## Sr6Ga9Al13Zn2 (#5), middle one of the dopant pairs
r2SCAN results
N(E) within ~0.4 eV of EF: 0.226 states/eV per atom

## Mg2B (#12), C on the B site, 1/18 substitution
r²SCAN-L results
N(E) within ~0.4 eV of EF: 0.298 states/eV per atom

## HfTa7C8 (#10)
HSE06 results
N(E) within ~0.4 eV of EF: 0.252 states/eV per atom

## YbRh2 (Fd-3m)
HSE06 results
N(E) within ~0.4 eV of EF: 1.356 states/eV per atom
spin polarization near the Fermi level: -13.69 %
maximum local spin moment: 0.100 Bohr magnetons

## TaZrS4 (P2/m), P substituting for S (next to 2 Ta and 1 Zr), 1 in 16
optB88-vdW results
remark: doubtful: the average over energy may be far from the value at the Fermi level itself, and can even change the other way
N(E) within ~0.4 eV of EF: 0.361 states/eV per atom

## In2CuAu3Sn3 (P3m1), Zn substituting for In (4-fold site), 1 in 8
r²SCAN+SOC results
N(E) within ~0.4 eV of EF: 0.337 states/eV per atom

## Ba5Sr5Mg2 (#12), neutral Ba vacancy (next to 4 Ba and 8 Sr), 36-atom supercell
PBEsol results
N(E) within ~0.4 eV of EF: 1.401 states/eV per atom

## Nb3WS8 (Cm), neutral S vacancy (site 7 of 8), 36-atom cell
vdW-DF results
N(E) within ~0.4 eV of EF: 0.524 states/eV per atom